Task: estimate the PBEsol ΔSCF on HSE06 geometries result for a Si atom (bonded to 3 O at 1.66 to 1.69 Å and 1 Zr at 3.09 Å; 1.4 Å from the defect's centre; 0.2 Å into the amorphous SiO2 from the SiO2/Hf0.5Zr0.5O2 interface nearest the channel's lower face) at an O vacancy (charge 0; 0.9 Å into the amorphous Hf0.5Zr0.5O2 from the SiO2/Hf0.5Zr0.5O2 interface nearest the channel's lower face) in a stack of Hf0.5Zr0.5O2 on SiO2/Si(001) (remark: atoms' shifts narrowly missed their lab check; one small model of the interface; a final state kept from drawing electrons into an empty level; the frozen core made Si's shifts 12% too large in test molecules).
Answer: core-level Si 2p binding-energy shift (relative to the same atom without the defect) -1.38 eV, initial-state part of the Si 2p shift (relative to the same atom without the defect) -0.64 eV and final-state (screening) part of the Si 2p shift (relative to the same atom without the defect) -0.74 eV

Q: What does r2SCAN ΔSCF on HSE06 geometries give for a Si atom (bonded to 1 O at 1.64 Å and 3 N at 1.75 to 1.78 Å; 3.6 Å from the defect's centre; 1.6 Å into the amorphous Si3N4 from the interface) at an N vacancy with added Cl (charge +2; 1.9 Å into the amorphous SiO2 from the interface) in a stack of SiO2/Si3N4 stack (remark: atoms' shifts narrowly missed their lab check; one small model of the interface; atoms move off their sites; the frozen core made Si's shifts 12% too large in test molecules)?
A: The core-level Si 2p binding-energy shift (relative to the mean line inside the amorphous Si3N4 without the defect) is 1.99 eV.

Q: What does HSE06 ΔSCF give for a Si atom (bonded to 4 C at 1.86 to 1.97 Å; 3.0 Å from the defect's centre; 3.8 Å into the 4H-SiC from the interface) at a Si vacancy (charge +2; 2.2 Å into the 4H-SiC from the interface) in a stack of SiO2 on (11-20) 4H-SiC (remark: atoms' shifts narrowly missed their lab check; one small model of the interface; includes a wider rearrangement of the stack; atoms move off their sites; the frozen core made Si's shifts 12% too large in test molecules)?
A: The core-level Si 2p binding-energy shift (relative to the same atom without the defect) is 1.04 eV.

Task: estimate the r2SCAN ΔSCF result for a complex of a Si substitutional on Zr and a Ge substitutional on Zr in baddeleyite (zirconia) (charge -2, atom: Si with 4 O at 1.62 to 1.69 Å, part of the defect) (remark: such values missed their lab check; the frozen core may make Si's shifts 10 to 20% too large).
Answer: core-level Si 2p binding-energy shift (relative to Si on Zr's site at charge 0) -0.76 eV, initial-state part of the Si 2p shift (relative to Si on Zr's site at charge 0) -0.74 eV and final-state (screening) part of the Si 2p shift (relative to Si on Zr's site at charge 0) -0.02 eV

Task: estimate the PBEsol ΔSCF on HSE06+D3(BJ) geometries result for a Si atom (bonded to 4 O at 1.55 to 1.66 Å; 1.6 Å from the defect's centre; 2.4 Å into the amorphous SiO2 from the interface) at an O dangling bond (backed by one Si) (charge -1; 1.5 Å into the amorphous SiO2 from the interface) in a stack of a-SiO2/1L-MoS2 heterostructure (remark: atoms' shifts narrowly missed their lab check; one small model of the interface; the frozen core made Si's shifts 12% too large in test molecules).
Answer: core-level Si 2p binding-energy shift (relative to the same atom without the defect) -2.13 eV, initial-state part of the Si 2p shift (relative to the same atom without the defect) -2.03 eV and final-state (screening) part of the Si 2p shift (relative to the same atom without the defect) -0.10 eV

Q: What does HSE06 ΔSCF give for a Si atom (bonded to 2 O at 1.68 to 1.86 Å and 2 Si at 2.38 Å; 4.7 Å from the defect's centre; 2.2 Å into the Si from the interface) at a Si vacancy (charge +2; 2.1 Å into the Si from the interface) in a stack of 1.5% biaxially tensile-strained SiO2/Si(001) stack (remark: atoms' shifts narrowly missed their lab check; one small model of the interface; atoms move off their sites; the frozen core made Si's shifts 12% too large in test molecules)?
A: The core-level Si 2p binding-energy shift (relative to the mean line inside the Si without the defect) is 2.91 eV.

Q: What does HSE06 ΔSCF on r2SCAN geometries give for a complex of a vacancy on the In sublattice and a Si substitutional on In in CuAu-I ordered InGaAs2 (P-4m2) (In and Ga in alternate (001) planes (the real alloy is mostly random), charge -2, atom: Si with 4 As at 2.39 to 2.43 Å, part of the defect) (remark: such values missed their lab check; one k-point can split like atoms by about 0.3 eV; the frozen core may make Si's shifts 10 to 20% too large)?
A: The core-level Si 2p binding-energy shift (relative to Si on Ga's site at charge +1) is -0.91 eV.

Q: What does PBEsol ΔSCF on HSE06 geometries give for a Si atom (bonded to 1 O at 1.62 Å, 1 F at 1.64 Å and 2 Si at 2.34 to 2.38 Å; bonded to the added F; 0.4 Å into the Si0.75Ge0.25 from the Si0.75Ge0.25/SiO2 interface at the channel's upper face) at an O vacancy with added 2 F (charge 0; 0.2 Å into the Si0.75Ge0.25 from the Si0.75Ge0.25/SiO2 interface at the channel's upper face) in a stack of HfO2/SiO2 bilayer on (001)-oriented Si0.75Ge0.25 epitaxially strained to the Si lattice (remark: atoms' shifts narrowly missed their lab check; one small model of the interface; the alloy is an ordered stand-in; the frozen core made Si's shifts 12% too large in test molecules)?
A: The core-level Si 2p binding-energy shift (relative to the mean line inside the Si0.75Ge0.25 without the defect) is 2.02 eV, the initial-state part of the Si 2p shift (relative to the mean line inside the Si0.75Ge0.25 without the defect) is 1.32 eV and the final-state (screening) part of the Si 2p shift (relative to the mean line inside the Si0.75Ge0.25 without the defect) is 0.70 eV.

Task: estimate the HSE06 ΔSCF result for a Si atom (bonded to 3 Si at 2.34 to 2.44 Å; 2.1 Å from the defect's centre; 4.9 Å into the Si0.75Ge0.25 from the interface) at a Ge vacancy (charge -2; 6.3 Å into the Si0.75Ge0.25 from the interface) in a stack of SiO2/Si0.75Ge0.25(001) system with the in-plane lattice parameter fixed to that of Si (remark: atoms' shifts narrowly missed their lab check; one small model of the interface; the alloy is an ordered stand-in; the frozen core made Si's shifts 12% too large in test molecules; not converged with the cell's size).
Answer: core-level Si 2p binding-energy shift (relative to the mean line inside the Si0.75Ge0.25 without the defect) -1.14 eV

Q: What does HSE06 ΔSCF on r2SCAN geometries give for a complex of an Y substitutional on Al and a Si substitutional on Al in aluminum nitride (charge +1, atom: Si with 4 N at 1.73 to 1.79 Å, part of the defect) (remark: such values missed their lab check; the frozen core may make Si's shifts 10 to 20% too large)?
A: The core-level Si 2p binding-energy shift (relative to Si on Al's site at charge +1) is -0.14 eV.

Task: estimate the PBEsol ΔSCF on HSE06 geometries result for a Si atom (bonded to 1 O at 1.64 Å, 1 Cl at 2.04 Å and 2 Si at 2.36 to 2.37 Å; bonded to the added Cl; 0.5 Å into the Si from the Si/SiO2 interface at the channel's lower face) at a Si dangling bond (backed by two Si and one O) with added Cl (charge 0; 0.4 Å into the amorphous SiO2 from the Si/SiO2 interface at the channel's lower face) in a stack of La-doped HfO2/SiO2 on Si(001) (remark: atoms' shifts narrowly missed their lab check; one small model of the interface; the frozen core made Si's shifts 12% too large in test molecules).
Answer: core-level Si 2p binding-energy shift (relative to the same atom without the defect) 0.58 eV, initial-state part of the Si 2p shift (relative to the same atom without the defect) 0.61 eV and final-state (screening) part of the Si 2p shift (relative to the same atom without the defect) -0.03 eV

Task: estimate the HSE06 ΔSCF on r2SCAN geometries result for a complex of a Si substitutional on B and a Si substitutional on B in cubic boron arsenide (F-43m) (charge 0, atom: Si with 4 As at 2.28 to 2.49 Å and 1 Si at 2.53 Å, part of the defect) (remark: such values missed their lab check; one k-point can split like atoms by about 0.3 eV; the frozen core may make Si's shifts 10 to 20% too large).
Answer: core-level Si 2p binding-energy shift (relative to Si on B's site at charge +1) -1.10 eV